r2SCAN meta-GGA run on orthorhombic Ga2In3As3Sb2 (space group Imm2, no. 44) finished: E_f = -0.29 eV per atom